[r²SCAN] Cs2CuAgCrTe4 in #8: net magnetization = 0.3 μB per atom
[HSE] CsCl-type UAs, (110) surface, 9.8 Å thick film: mean density of states in a window of roughly ±0.2 eV centred on E_F = 0.386 states/eV per atom, spin polarisation of the electronic states near the Fermi level = 57.34 %
[GGA-PBEsol] La6As2S in #12: formation energy from the elements = -1.1 eV atom⁻¹
[HISS] Ba3Al2Sn2, (100)-oriented film, ≈11 Å thick, Al → In substitution at the outermost Al sites: WF = 3.6 eV